Simulation summary

In at the Rh(111)/β-Si3N4(0001) coincidence interface (one solute atom per 1.56 nm², matched at 25:3 surface cells, rotated by 30°, Si3N4 strained by 2% and 2%) was studied in DFT (PBEsol) (remark: not checked against measurements; an idealized interface, with no sites tried inside the Si3N4), where its segregation energy from a substitutional site in bulk Rh (negative if bound) (most stable site) equals -0.81 eV.

Pt at the Σ3 (112)[1-10] symmetric tilt grain boundary in fcc Rh (one solute atom per 0.71 nm²) was studied in r2SCAN meta-GGA (remark: this method missed its lab check), where its segregation energy from a substitutional site in bulk Rh (negative if bound) (most stable site) equals -0.11 eV.